Compound	Space group	System	Functional	Remark	Result
AgNi(SO4)2	C2/m, #12	-	r²SCAN+U	-	effective mass of holes in the b direction 1.1 m₀; mh at 13° to the (001) plane normal 1.6 m₀; hole effective mass at 13° from the a axis 2.2 m₀
Sr2Rh3ZnSb4	P-4m2	121Sb Mössbauer spectrum	DFT-r2SCAN	-	average Mössbauer isomer shift (IS) referenced to InSb 1.38 mm/s
ZrCo2Ni	Cmcm, #63	-	DFT-r2SCAN	-	max. atomic-sphere spin moment ms 1.56 μB; energy of the most stable non-altermagnetic spin configuration with respect to the most stable altermagnetic one -223 meV per magnetic atom
Li3Sm2DySe6	C2/m, #12	-	DFT-HSE06	4f levels left out	theoretical minimum direct band gap 2.81 eV
CaCu2GeS4	I-42m, #121	-	DFT-r2SCAN	-	K0 64 GPa
C8H14CoO12	P-1	-	r²SCAN+U+rVV10	-	mean Bader charge on cobalt atoms 1.49 e; mean Bader charge on hydrogen atoms 0.49 e; mean Bader charge on carbon atoms 0.83 e; mean Bader charge on oxygen atoms -1.25 e
RhZn5	Immm, #71	-	DFT-r2SCAN	-	shear modulus 59.4 GPa; Young modulus 155 GPa; ν 0.31; mass density 8.77 g/cm^3; bulk modulus (K) 135 GPa; elastic anisotropy (universal index) 0.61
Ba2Cu3O4I2	I4/mmm, #139	-	DFT-HSE06	-	theoretical energy gap 1.88 eV
MgZrRh	P4/nmm, #129	-	DFT-r2SCAN	-	mean Bader charge on magnesium atoms 1.45 e; mean Bader charge on zirconium atoms 0.97 e; mean Bader charge on rhodium atoms -2.37 e
SrLa2Ru	P-3m1	-	DFT-r2SCAN	-	ΔHf -0.17 eV/atom
C23H18Ag2N12	P1	-	r²SCAN+rVV10	-	theoretical derivative of the smallest direct gap with respect to ln V 0.30 eV; bulk modulus (K) 12.9 GPa
Na2Ba6Si4O15	P21/c	-	DFT-r2SCAN	-	energy above the convex hull 0.0 meV per atom; crystal binding energy relative to isolated atoms 5.91 eV/atom; mass density 4.93 g/cm^3